Simulation summary

Tl13Sb5O2 (P-1) (wavelength: 633, thickness: 10) was studied in r2SCAN+rVV10, for the best-conducting or the mean polarisation (remark: above a zero of ε1 at 0.22 eV that is too damped to count), where its first plasmon energy Ep (best-conducting or mean polarisation) equals 10.55 eV.